First-principles data

Crystal; Case; Theory; Remark; Result
amorphous InGaZnO4 of low density (5.24 g/cm³); O atom (neighbours Ga at 1.87 Å (which has 4 O), Ga at 1.88 Å (5 O), In at 2.22 Å (6 O), Zn at 2.37 Å (4 O)), defect-free, quenched sample 6, 1 eV broadening, energy scale calibrated to ZnO's measured peak; LAK with a full core hole on r2SCAN geometries; "such values missed their lab check; a learned potential made the glass"; "O K-edge absorption onset at a cross section of 0.25 Mb 532.45 eV; O K-edge XAS centroid (528–548 eV) 538.42 eV; O K-edge XAS peak position (1st of 2 peaks) 534.2 eV; absorption peak position E_peak at the O K edge (peak 2 of 2) 537.9 eV"
non-crystalline In-Zn oxide of metal composition In:Zn = 2:1; "O atom (of a hydroxyl; neighbours In at 2.13 Å (which has 6 O), In at 2.16 Å (6 O); H at 0.992 Å; 0.99 Å from the defect) at interstitial H (charge +1; as a hydroxyl; nearest metals In at 2.6 Å, In at 2.7 Å, In at 3.0 Å, In at 3.1 Å and In at 3.1 Å), broadened by 1 eV, energy scale aligned to the experimental peak of ZnO"; LAK with a full core hole on r2SCAN geometries; "such values missed their lab check; a learned potential made the glass; includes a lasting rearrangement of the glass"; "O K-edge absorption onset at a cross section of 0.25 Mb 532.87 eV; O K-edge XAS centroid (528–548 eV) 539.38 eV; O K-edge XAS peak position (1st of 2 peaks) 534.5 eV; absorption peak position E_peak at the O K edge (peak 2 of 2) 538.9 eV"
non-crystalline Ga-Zn oxide of metal composition Ga:Zn = 1:1; O atom (neighbours Ga at 1.77 Å (which has 4 O), Zn at 1.93 Å (4 O), Zn at 2.06 Å (4 O)), pristine, quenched model 2, 1 eV broadening, energies calibrated against the measured ZnO peak; LAK with a full core hole on r2SCAN geometries; "such values missed their lab check; a learned potential made the glass"; "O K-edge absorption onset at a cross section of 0.25 Mb 531.75 eV; O K-edge XAS centroid (528–548 eV) 538.71 eV; O K-edge XAS peak position (1st of 4 peaks) 533.9 eV; absorption peak position E_peak at the O K edge (peak 2 of 4) 535.7 eV; E_peak (O K-edge absorption, peak 3 of 4) 539.1 eV; location of the 4th of 4 maxima in the O K-edge absorption cross-section 544.6 eV"
amorphous indium gallium zinc oxide with an atomic ratio of In:Ga:Zn = 3:2:1; "O atom (neighbours In at 2.16 Å (which has 5 O), In at 2.17 Å (6 O), In at 2.28 Å (4 O), In at 2.59 Å (5 O); 3.4 Å from the defect) at an O vacancy (charge 0; the missing O was bonded to 2 In and 2 Ga; nearest metals In at 2.1 Å, In at 2.1 Å, Ga at 2.1 Å, Ga at 2.4 Å and In at 3.5 Å), broadened by 1 eV, energy scale aligned to the experimental peak of ZnO"; LAK with a full core hole on r2SCAN geometries; "such values missed their lab check; a learned potential made the glass"; "O K-edge absorption onset at a cross section of 0.25 Mb 530.18 eV; O K-edge XAS centroid (528–548 eV) 537.80 eV; O K-edge XAS peak position (1st of 3 peaks) 533.1 eV; absorption peak position E_peak at the O K edge (peak 2 of 3) 537.1 eV; E_peak (O K-edge absorption, peak 3 of 3) 543.5 eV"